Simulation summary

[PBEsol ΔSCF on r²SCAN+rVV10 geometries] uncovered (111) face of platinum, surface Pt atom (bonded to 9 Pt, and to N of the adsorbate; 0.2 Å above the adsorbate-free surface's top heavy atom; one of 2 alike) beside the adsorbed product of the step SiMe3* → SiMe2* + Me* (earlier: SiMe3(NMe2) dissociates at its bond to NMe2), coverage 0.94 per nm² (remark: its lab check passed, but had no case like this; the program warned about the relaxation's electronic state; the product may have lower forms): core-level Pt 4f7/2 binding energy (from the Fermi level, calibrated to one measured line) = 71.28 eV, core-level Pt 4f7/2 binding-energy shift (relative to the substrate's own line) = 0.22 eV